DFT results

| crystal | system | method | remark | piezoelectrically stiffened longitudinal sound velocity along the c axis [km s⁻¹] |
|---|---|---|---|---|
| Al0.75Sc0.25N (wurtzite), Hf content 6.25% of cation sites, compensating cation vacancies 2.08% of cation sites | zero external stress, random alloy modelled by one Al32Sc12Hf3N48 SQS | r2SCAN+rVV10 | - | 8.34 |
| wurtzite AlN with 16.7% Ca and 16.7% Hf on the cation sublattice | (0001) thin film under +1% biaxial strain, one quasirandom Al32Ca8Hf8N48 supercell | DFT (LDA) | not checked against measurements | 7.03 |